We ran r²SCAN on orthorhombic Sc2YZn2 (space group #63) and found that its interband contribution to ε_2 at 0.5 eV is 48, its interband contribution to ε_2 at 0.75 eV is 30, its interband contribution to ε_2 at 1 eV is 20, its interband contribution to ε_2 at 1.25 eV is 20, its interband contribution to ε_2 at 1.5 eV is 19 and its interband contribution to ε_2 at 2 eV is 17. We ran r²SCAN on monoclinic Al2Au6Pd (space group #12) and found that its computed VBM–CBM gap is 0.00 eV. When tetragonal Sc4Zn (space group #139) is calculated with r²SCAN, the number of 3d electrons per scandium atom in filled states is 1.9, the centre of gravity of the occupied Sc 3d states with respect to the Fermi energy is -0.96 eV, the number of 3d electrons per zinc atom in filled states is 9.9 and the centre of gravity of the occupied Zn 3d states with respect to the Fermi energy is -7.15 eV. When Ti2Cu2Zn (space group Cmmm) is calculated with r²SCAN, the shear modulus G is 54.7 GPa, the Young's modulus is 144 GPa, the Poisson's ratio is 0.32, the volumetric mass density is 6.92 g/cm³, the incompressibility K is 131 GPa and the elastic anisotropy index Aᵁ is 1.7. We ran r²SCAN+U on monoclinic GaO3V (space group #11) and found that its avg. Bader vol. (Ga) is 8.0 Å^3, its avg. Bader vol. (V) is 9.1 Å^3 and its avg. Bader vol. (O) is 13.2 Å^3. We ran r²SCAN+U on α-CrO4P and found that its pressure coefficient of the band gap dE_g/dP is 40.6 meV/GPa, its computed slope of E_g versus the natural logarithm of volume is -4.89 eV, its computed volume deformation potential of the minimum direct band gap is -4.95 eV, its normalized volume derivative of the magnetic moment, (V/M)(dM/dV) is 0.12 and its incompressibility K is 120 GPa. When tetragonal IrNiTa2 (space group #123) is calculated with r²SCAN, the lightness in the CIE L*a*b* color space is 83, the CIELAB a* (+ red, − green) is -3, the CIE 1976 b* coordinate is 3 and the C*_ab is 4. When trigonal NaRbSb2Zn2 (space group #164) is calculated with r²SCAN+rVV10, the m_e* (DOS) is 0.35 m₀, the CB effective density of states at room temperature is 5.2e+18 per cm³, the ΔE to next CB is 0.11 eV, the hole effective mass m_p* is 0.36 m₀, the effective hole mass for density of states calculations is 0.90 m₀ and the N_v at room temperature is 2.2e+19 per cm³. When rhombohedral HfNa2O12Te3 (space group #166) is calculated with r²SCAN+SOC, the spin splitting of the valence band is 0.00 meV, the coefficient α of the SOC-induced valence-band spin splitting is 0.00 eV Å, the conduction-band spin splitting Δ_c is 0.00 meV and the CB spin-splitting coefficient α is 0.00 eV Å. When Ba3AgNb2O9 (space group C2/m) is calculated with r²SCAN shifted to the HSE06 gap, the index of refraction at 34° to the a-axis for a wavelength of 589 nm is 2.17, the principal refractive index at 589 nm (axis inclined 48° to c) is 2.54 and the refractive index at 589 nm in a direction 32° from the b axis is 3.00. We ran HSE06 on orthorhombic Er2Se2Te (space group #71) (remark: 4f levels left out) and found that its computed E_g (direct) is 2.58 eV, its computed SOC-corrected band gap is 1.84 eV and its computed min. direct gap (incl. SOC) is 2.50 eV. When hexagonal AgCuO2 (space group #194) is calculated with r²SCAN, the valence-band separation E_v1 − E_v2 within the VBM spin channel is 0.25 eV.